When the (11-20) facet of rhombohedral bismuth (Bi) in R-3m (A7 structure, 15.9 Å slab, with a stepped cut in a cell of 7.85 × 8.69 Å at 108°, for the Bi atom 1.71 Å below the outermost atom) is calculated with r²SCAN (remark: may depend on the slab's thickness), the Bader charge is -0.02 e and the nearest-neighbour Bi-Bi distance is 3.016 angstrom.
We ran r²SCAN on the (100) surface of AlN in F-43m (19.7 Å slab, with a stepped cut in a cell of 6.18 × 6.18 Å, for the Al atom 1.89 Å below the outermost atom) (remark: may depend on the slab's thickness) and found that its Bader charge is 2.30 e and its nearest Al–N separation is 1.789 angstrom.